* Pb7Si2C3 (space group P3m1): r2SCAN heat of formation 0.7 eV/atom
* Nb4Li3 (space group P6/mmm): PET-OMat-S (machine-learned potential) heat of formation 0.4 eV/atom
* TaMoRuIr5 (space group Pmm2): SevenNet-0 (machine-learned potential) heat of formation -0.5 eV/atom
* Ba3N2 (space group P-3m1): PBEsol heat of formation -0.5 eV/atom; vs experiment: Ba3N2 (phase not stated): formation enthalpy = -363 kJ/mol (298 K)
* Ca8Zn6AlCd (space group Cmmm): PBEsol heat of formation -0.2 eV/atom
* CdHg3S3Se (space group R3m): r2SCAN heat of formation -0.2 eV/atom
* HgIn4Sb4Se (space group R3m): r2SCAN heat of formation -0.3 eV/atom
* Cu3Pb (space group Pmmn): r2SCAN heat of formation 0.2 eV/atom
* Mg2NiAg (space group Fm-3m): RPA@r2SCAN heat of formation -0.1 eV/atom
* Sn7S6Se (space group R-3): r2SCAN heat of formation -0.4 eV/atom
* TlPtSbO6 (space group P312): MACE-MPA-0 (machine-learned potential) heat of formation -1.1 eV/atom
* CuI2 (space group C2/m): rev-vdW-DF2 heat of formation -0.4 eV/atom
* Zr2VCu3 (space group P4/mmm): r2SCAN (remark: doubtful: the cells may be in different spin or electronic states, so their differences needn't come from the stated change) heat of formation 0.0 eV/atom
* AgI4 (space group C2/m): PET-MAD-S 1.6 (machine-learned potential) (remark: doubtful: it includes the strain energy of another functional's geometry) heat of formation -0.2 eV/atom
* Cs2SrSnGeS4 (space group Cm): mBEEF (remark: doubtful: it includes the strain energy of another functional's geometry) heat of formation -1.2 eV/atom
* ScInS3 (space group P2/m): r2SCAN heat of formation -1.2 eV/atom